DFT results

Formula & Space group & System & Functional & Remark & Result \\
\hline
wurtzite AlN & P63mc & Li on Al's site next to Si on Al's site, charge 0, spin 1/2, about C1 symmetry, nucleus: Al with 4 N at 1.87 to 1.91 Å, 1.89 Å from the atom with the most spin, the higher in isotropic coupling's size of 2 such & r²SCAN on HSE06 geometries & - & ²⁷Al C$_Q$ 4.85 MHz; site spin magnetisation (Voronoi-cell integration) -0.004 electrons \\
alpha-Al2O3 & R-3c & interstitial Ni, charge +1, spin 1/2, about Ci symmetry, nucleus: Al with 6 O at 1.84 to 1.99 Å, 3.68 Å from the atom with the most spin, mean of 2 alike & DD-PBE0 on HSE06 geometries & the sign means little, as η is near 1 & ²⁷Al C$_Q$ 2.22 MHz \\